Simulation summary

When CdSnCs$_2$Cl$_6$ (space group #123) is calculated with MACE-MPA-0 (machine-learned potential), the enthalpy of formation is -1.6 eV atom⁻¹.